Computed values

Co diffusion along the Σ11 [1-10] symmetric tilt boundary with a (113) boundary plane in fcc Cu was studied in RPBE (remark: the same calculation in r2SCAN missed its lab check), where its activation energy for migration of the Co–vacancy pair on Cu sites along [1-10] equals 0.41 eV, its activation energy for migration of the Co–vacancy pair on Cu sites along [33-2] equals 0.76 eV, its activation energy for migration of the Co interstitial or interstitialcy along [1-10] equals 0.60 eV and its activation energy for migration of the Co interstitial or interstitialcy along [33-2] equals 0.63 eV.